When an O atom (bonded to 1 In and 3 Zn; 3.35 Å from the defect) at interstitial H (charge -1; as a hydroxyl; nearest metals Zn at 2.3 Å, Ga at 2.6 Å, In at 2.7 Å, In at 2.7 Å and In at 2.8 Å) in amorphous phase of In-Ga-Zn-O with 1:2:1 cation stoichiometry is calculated with r2SCAN (remark: such values missed their lab check; a learned potential made the glass; metals trap two of the electrons, and in HSE06 such forms are almost never as stable as charge +1; includes a lasting rearrangement of the glass), the ¹⁷O QCC (C_Q) is -1.89 MHz and the η_Q is 0.63.